DFT results

[DFT (PBE)] NbTa2C3 (space group P-3m1, No. 164): lowest optical phonon frequency at Γ (imaginary shown as negative) = 102.7 cm⁻¹
[PET-MAD-S 1.6 (machine-learned potential)] Zr2Ti3N5 (space group C2/m): lowest optical phonon frequency at Γ (imaginary shown as negative) = 179.5 cm⁻¹
[DFT (PBEsol)] HfTi2N3 (space group I4/mmm): lowest optical phonon frequency at Γ (imaginary shown as negative) = 163.1 cm⁻¹
[DFT (PBEsol)] MoW2Si6 (space group C222, No. 21): lowest optical phonon frequency at Γ (imaginary shown as negative) = 156.0 cm⁻¹
[PET-OMAD-S (machine-learned potential)] Hf3CN2 (space group P6322, No. 182): lowest optical phonon frequency at Γ (imaginary shown as negative) = 120.2 cm⁻¹
[MACE-MPA-0 (machine-learned potential)] TaP4 (space group C2/c, No. 15): lowest optical phonon frequency at Γ (imaginary shown as negative) = 54.03 cm⁻¹
[PET-OMat-S (machine-learned potential)] GeSi4C (space group Imm2, No. 44): lowest optical phonon frequency at Γ (imaginary shown as negative) = 119.2 cm⁻¹
[SevenNet-l3i5 (machine-learned potential)] FeCu3 (space group P4/mmm): lowest optical phonon frequency at Γ (imaginary shown as negative) = 107.4 cm⁻¹
[MACE-MPA-0+D3(BJ) (machine-learned potential)] CeOS (space group P3m1, No. 156): lowest optical phonon frequency at Γ (imaginary shown as negative) = 22.93 cm⁻¹
[DFT (PBEsol)] GaZnAu (space group P-62m, No. 189): lowest optical phonon frequency at Γ (imaginary shown as negative) = 25.78 cm⁻¹
[SevenNet-l3i5 (machine-learned potential)] VMnN2 (space group R-3m, No. 166): lowest optical phonon frequency at Γ (imaginary shown as negative) = -102.5 cm⁻¹
[DFT (PBEsol)] WVGe2Si2 (space group P4/mmm, No. 123): lowest optical phonon frequency at Γ (imaginary shown as negative) = 157.6 cm⁻¹
[PET-OMAD-S (machine-learned potential)] Ta2HfC3 (space group Immm, No. 71): lowest optical phonon frequency at Γ (imaginary shown as negative) = 119.9 cm⁻¹
[MEAM (force field)] PtCo (space group Pmma, No. 51): lowest optical phonon frequency at Γ (imaginary shown as negative) = 85.34 cm⁻¹
[PET-OMAD-S (machine-learned potential)] GaAlAsBi (space group R3m, No. 160): lowest optical phonon frequency at Γ (imaginary shown as negative) = 45.31 cm⁻¹
[DFT (PBEsol)] NbTaC2 (space group P4/mmm, No. 123): lowest optical phonon frequency at Γ (imaginary shown as negative) = 183.8 cm⁻¹